SCAN+rVV10 predicts that a (010)-oriented surface of Rb2H2Te [C2/c] (t_film = 5.9 Å) has a calculated bandgap of 2.53 eV.
r2SCAN+rVV10 predicts that a neutral Ba vacancy in Ba2ScPbO6 [Fm-3m] (30-atom cell) has a density of states within about 0.4 eV of the Fermi energy of 0.881 states/eV per atom.
HSE12s gives Pb replacing Ti (Pb_Ti) in Ti2NAs [P6_3/mmc] (1 in every 16 substituted) a density of states within about 0.4 eV of the Fermi energy of 0.323 states/eV per atom.
PET-OMat-S (machine-learned potential) gives neutral antisite Al on the Sb sublattice (Al_Sb) (site 2 of 4) in In2AlAsSb2 [P3m1] (relative to the pure elements, supercell of 36 atoms) a formation energy of 1.37 eV.
PBEsol predicts that Ti substituting for Ta (site 1 of 2) in Ta4Cr3C7 [R3] (1 in 8) (remark: doubtful) has a DOS spin polarization near E_F of 11.98 % and a largest atomic spin magnetic moment of 1.570 μB.
r2SCAN+D3(BJ)-ATM predicts that a (110)-oriented surface of CuI2Br [P2_1/m] (t_film = 11.2 Å) (remark: doubtful: a missing or small moment may come from starting with too little spin, or none) has a vacuum work function of 6.25 eV.
r2SCAN+SOC gives a 2D slab of nickel diselenide an ionization energy of 4.99 eV.
PBEsol predicts that a (101)-oriented surface of Fe5Co3Pt2 [P4/mmm] (t_film = 10.8 Å) has a total magnetic moment per atom of 2.02 μB/atom.